With DFT (PBEsol), we obtain for a (11-20) slab of hexagonal FrYO2 (francium yttrium oxide) (P63/mmc) (7.1 Å thick film) a valence band maximum below the vacuum level of 3.08 eV. Calculations on orthorhombic SrTeO4 (Pbcn) with HSE06 hybrid DFT yield a theoretical E_g of 4.44 eV. Calculations on the (001) surface of SnO2 (Pnma) (11.3 Å film) with TASK yield a valence band maximum below the vacuum level of 8.49 eV. Experiment gives SnO2 (P42/mnm) an ionisation energy of 8.6 eV. With MS-B86bl, we obtain for tetragonal intermetallic TiPdNiAu (I-4m2) (remark: doubtful: it includes the strain energy of another functional's geometry) an E_f of -0.53 eV/atom. Calculations on the (110) surface of Ta2Co2AlSb (I-42d) (6.1 Å film) with DFT (PBEsol) yield a work function of 4.38 eV. Calculations on P substituting for Se (site 3 of 3) in a sheet of Zr2SSe3 (1 in 18) with r2SCAN meta-GGA (remark: doubtful) yield a work function of 6.31 eV. Calculations on Zn substituting for Co (next to 8 Co and 4 Pd) in Co5Pd3 (I4/mmm) (1 in 20) with DFT (PBEsol) yield an energy of substitution of -0.63 eV. Calculations on a (100) slab of tetragonal AgNa2AsS4 (I-4) (7.0 Å thick film) with r2SCAN meta-GGA yield an E_vac − E_CBM of 3.92 eV. Calculations on trigonal intermetallic PdNiSn2 (P-3m1) with MACE-MPA-0 (machine-learned potential) (remark: without LO-TO splitting) yield a highest optical phonon frequency at Γ of 199 cm-1. With PBEsol+DMFT, we obtain for orthorhombic HfPdGe (hafnium palladium germanide) (Cmc21) a theoretical E_g of 0.00 eV. Calculations on a (10-10) slab of trigonal NaTl2CrCl6 (sodium thallium chromium chloride) (P-3m1) (17.9 Å thick film) with DFT (PBEsol) yield a maximum site-projected spin moment of 2.720 Bohr magnetons. With DFT (PBEsol), we obtain for a (11-20) slab of rhombohedral RbRuF6 (rubidium ruthenium fluoride) (R-3m) (3.9 Å thick film) a maximum site-projected spin moment of 1.723 Bohr magnetons. With DFT-LDA, we obtain for neutral P on the Ga site (P_Ga) (site 3 of 4) in monoclinic Ga2NP (Cm) (32 atoms per supercell, pure elements as reference) (remark: doubtful: it includes the strain energy of another functional's geometry) a formation enthalpy of 1.70 eV. With PBEsol+SOC, we obtain for cubic CmPt2 (Fd-3m) a DOS within ~0.4 eV of E_F of 0.620 states/eV per atom, a maximum site-projected spin moment of 6.397 Bohr magnetons and a largest orbital moment magnitude on any atom of 0.135 Bohr magnetons. With r²SCAN+D3(BJ), we obtain for Zn on the Cu site (Zn_Cu) in orthorhombic MgPdCuO4 (magnesium palladium copper oxide) (Imma) (sublattice concentration 1/4) a net spin magnetization integrated over the cell of 3 Bohr magnetons and a maximum site-projected spin moment of 0.683 Bohr magnetons. With r2SCAN meta-GGA, we obtain for tetragonal intermetallic Rh3CoNi12 (P4/mmm) an E_f of 0.01 eV/atom. With r²SCAN+rVV10, we obtain for Zn on the Ag site (Zn_Ag) in tetragonal intermetallic TiAg2Al9 (P4/mmm) (sublattice concentration 1/8) (remark: doubtful: it includes the strain energy of another functional's geometry) an energy of substitution of -0.31 eV. Calculations on a (11-20) slab of hexagonal Ta2CN (P-6m2) (7.4 Å thick film) with optB88-vdW yield a DOS within ~0.2 eV of E_F of 0.573 states/eV per atom. With PET-OMAD-S (machine-learned potential), we obtain for a (100) slab of tetragonal intermetallic TaRuRhGa (I-4m2) (10.3 Å thick film) a surface energy γ of 2.32 J m-2. Calculations on monoclinic intermetallic V3Co7 (C2/m) with MACE-MPA-0 (machine-learned potential) yield an arithmetic mean of the Voigt and Reuss shear moduli of 100.6 GPa, an aggregate Young's modulus Y (VRH) of 260.4 GPa, a Hill-averaged Poisson ratio of 0.295, a longitudinal sound velocity v_l (polycrystalline) of 6.402 km/s, a speed of sound (shear waves, polycrystal) of 3.453 km/s and a Debye temperature (elastic) of 513.9 K. Calculations on Sr2Sn3O8 (C2/m) with HSE06 hybrid DFT yield a theoretical width of the largest electronic gap close to E_F of 4.110 eV and a theoretical occupied-unoccupied gap of 4.110 eV. Calculations on Fe substituting for Mg in MgAl2O4 (Cmcm) (1 in 6) with DFT (PBEsol) yield a net spin magnetization integrated over the cell of 4 Bohr magnetons and a maximum site-projected spin moment of 3.420 Bohr magnetons. With HSE06 hybrid DFT, we obtain for trigonal Sn3Pb3S4Se2 (P3m1) a theoretical width of the largest electronic gap close to E_F of 0.451 eV and a theoretical occupied-unoccupied gap of 0.451 eV. With HSE06 hybrid DFT, we obtain for a (100) slab of tetragonal intermetallic MoPd3 (I4/mmm) (3.8 Å thick film) (remark: doubtful) a work function of 4.99 eV. With DFT (PBEsol), we obtain for monoclinic ZnCd3Te2Se2 (C2) an incompressibility of 50 GPa. Calculations on P on the Se site (P_Se) in tetragonal Pd8Zn2Se (palladium zinc selenide) (P4/mmm) (sublattice concentration 1/4) with r²SCAN+SOC (remark: doubtful: it includes the strain energy of another functional's geometry) yield an energy of substitution of -1.03 eV. Calculations on tetragonal intermetallic FeCo5Zn2 (I4/mmm) with DFT-LDA (remark: doubtful: it includes the strain energy of another functional's geometry) yield an E_f of 0.00 eV/atom. Calculations on a neutral interstitial O atom (O_i) in hexagonal La2AgSi3 (lanthanum silver silicide) (P-6m2) (24 atoms per supercell, pure elements as reference) with OFR2 (remark: doubtful: it includes the strain energy of another functional's geometry) yield a formation enthalpy of -3.81 eV. With HSE06 hybrid DFT, we obtain for tetragonal Ca4K4AsP3 (I4mm) an E_f of -0.88 eV/atom. With HSE06 hybrid DFT, we obtain for MgCdSeTe (R3m) an E_f of -0.95 eV/atom. Calculations on Al substituting for Ti in TiS (P-6m2) (1 in 18) with r²SCAN+SOC yield a DOS within ~0.4 eV of E_F of 0.327 states/eV per atom. With rev-vdW-DF2, we obtain for S on the P site (S_P) in tetragonal SnPd7P2Te2 (I4/mmm) (S doping level: 12.5%) a DOS within ~0.4 eV of E_F of 0.414 states/eV per atom.